First-principles data

optB88-vdW gives ScV2N2Br (P-6m2) a ΔH_f of -1.3 eV atom⁻¹.

DFT (r2SCAN) predicts that CsKVF5 (C2/m) has a theoretical lowest unoccupied minus highest occupied band energy on the Brillouin-zone sampling grid (can exceed the band gap, 0 if smaller than 0.1 eV) of 1.17 eV.

DFT (PBE) gives MgMnTe2 (R3m) (remark: not the ground state) a volume of 33 Å^3/atom.

PBE+D3(BJ) predicts that ZrSnTe4 (P2/m) (uniaxial strain ∥ [001]: +3%, transverse dimensions constant) has a density of states within about 0.2 eV of the Fermi energy of 0.471 states/eV per atom, an E_strained − E_unstrained of 5.183 meV per atom and a uniaxial normal stress (compression negative) of 1.825 GPa.